At the r²SCAN with semicore states level, an O atom (bonded to 1 In, 1 Ga and 1 Zn at 1.82 to 2.14 Å) in amorphous InGaZnO4 of low density (5.53 g/cm³) (defect-free, quenched sample 6) (remark: such values missed their lab check; a learned potential made the glass; the sign means little, as η is near 1) shows a ¹⁷O quadrupolar coupling constant C_Q of 4.72 MHz.